According to HSE06 on r2SCAN geometries, a Ga atom (bonded to 5 O; 3.37 Å from the defect) at an O vacancy with one H 3.1 Å away (charge -1; as H on metal; the missing O was bonded to 1 Ga and 2 Zn; the metals nearest to the vacant site are Zn at 1.6 Å, Ga at 1.6 Å, Zn at 2.2 Å, Zn at 2.6 Å and In at 3.3 Å) in amorphous In-Ga-Zn-O (In:Ga:Zn = 2:1:1) (remark: such values missed their lab check; a learned potential made the glass; the structure isn't a minimum in HSE06; it may ionize in a larger cell; metals trap two of the electrons, and in HSE06 such forms are almost never as stable as charge +1) has a ⁷¹Ga QCC (C_Q) of 14.5 MHz.